Q: What does r2SCAN+rVV10 give for Al3CdCuSb4 in P-43m, no. 215?
A: The formation energy per atom is -0.06 eV atom⁻¹.

Task: estimate the DFT (r2SCAN) result for FeO6W2 in Immm, no. 71.
Answer: formation energy per atom -1.96 eV atom⁻¹

Task: estimate the DFT (r2SCAN) result for Ba7SrBi4Al4O24 in P-43m.
Answer: formation energy per atom -2.45 eV atom⁻¹

Q: What does DFT (r2SCAN) give for Bi2Mg7Sn2 in R-3m, no. 166?
A: The formation energy per atom is -0.28 eV atom⁻¹.

Task: estimate the hybrid DFT (HSE06) result for Sr6La2Al4O15 in Cc.
Answer: formation energy per atom -3.10 eV atom⁻¹

Task: estimate the r2SCAN+U result for Cu7O5Rb3 in P-62c, no. 190.
Answer: formation energy per atom -0.80 eV atom⁻¹

Q: What does r2SCAN+rVV10 give for Al7GeSb7SiSn2 in P3m1, no. 156?
A: The formation energy per atom is -0.15 eV atom⁻¹.

Q: What does DFT (r2SCAN) give for CaMgO4Pt in Pnma, no. 62?
A: The formation energy per atom is -2.05 eV atom⁻¹.

Q: What does r2SCANh give for Cd8O24Ti7Zr in R3, no. 146?
A: The formation energy per atom is -2.56 eV atom⁻¹.

Q: What does DFT (r2SCAN) give for NiS in Fm-3m?
A: The formation energy per atom is -0.45 eV atom⁻¹.
Experiment gives NiS (α) a formation enthalpy of -82 kJ/mol, or -0.425 eV/atom.

Q: What does DFT (r2SCAN) give for Be3Sn2P4Se in Cmc21?
A: The formation energy per atom is -0.40 eV atom⁻¹.

Q: What does r2SCAN+rVV10 give for InGe2Te in P-3m1?
A: The formation energy per atom is -0.18 eV atom⁻¹.

Q: What does DFT (r2SCAN) give for MgV2N3 in R-3m?
A: The formation energy per atom is -1.20 eV atom⁻¹.

Q: What does DFT (r2SCAN) give for LaCuO2 in P63/mmc?
A: The formation energy per atom is -2.50 eV atom⁻¹.

Q: What does DFT (r2SCAN) give for lanthanum orthotantalate in P21/c, no. 14?
A: The formation energy per atom is -3.52 eV atom⁻¹.

Q: What does DFT (r2SCAN) give for FeGdNi in Imma, no. 74?
A: The formation energy per atom is -0.14 eV atom⁻¹.

Task: estimate the DFT-PBEsol result for RhSn in P6/mmm, no. 191.
Answer: formation energy per atom -0.47 eV atom⁻¹

Q: What does DFT (r2SCAN) give for BaTa8O12 in R-3?
A: The formation energy per atom is -2.54 eV atom⁻¹.

Q: What does r2SCAN+rVV10 give for CsInRbSb2 in Pnma, no. 62?
A: The formation energy per atom is -0.52 eV atom⁻¹.

Task: estimate the r2SCAN+rVV10 result for GeS2Sn in Pmc21, no. 26.
Answer: formation energy per atom -0.39 eV atom⁻¹

Q: What does HSE06+D3 give for InS3Sm in Pmc21, no. 26?
A: The formation energy per atom is -1.58 eV atom⁻¹.

Q: What does r2SCAN+D4 give for MoO5S in P4/n, no. 85?
A: The formation energy per atom is -1.66 eV atom⁻¹.

Q: What does DFT (r2SCAN) give for GeNb2Ta2V7 in P-3m1, no. 164?
A: The formation energy per atom is -0.22 eV atom⁻¹.

Task: estimate the DFT-PBEsol result for B4Nb in P63/mmc, no. 194.
Answer: formation energy per atom -0.25 eV atom⁻¹

Task: estimate the r2SCAN+rVV10 result for strontium zincate in Pnma, no. 62.
Answer: formation energy per atom -2.38 eV atom⁻¹

Task: estimate the r2SCAN+rVV10 result for BiIn4Te2 in I41/amd, no. 141.
Answer: formation energy per atom -0.14 eV atom⁻¹

Q: What does hybrid DFT (HSE06) give for Ge2O6Si in P42/mnm, no. 136?
A: The formation energy per atom is -2.03 eV atom⁻¹.

Q: What does r2SCAN+U give for AsCu2O4 in P-1, no. 2?
A: The formation energy per atom is -1.07 eV atom⁻¹.

Task: estimate the DFT (r2SCAN) result for Hf2N6NbTi3 in C2/m, no. 12.
Answer: formation energy per atom -1.78 eV atom⁻¹

Task: estimate the r2SCAN+rVV10 result for Bi4Li2PbSb2Sn in R3m, no. 160.
Answer: formation energy per atom -0.19 eV atom⁻¹

Q: What does DFT (r2SCAN) give for CsGe2Si2Te4Ti4 in Cmmm, no. 65?
A: The formation energy per atom is -0.76 eV atom⁻¹.

Task: estimate the r2SCAN+rVV10 result for BO6Sc3 in Cmc21, no. 36.
Answer: formation energy per atom -3.57 eV atom⁻¹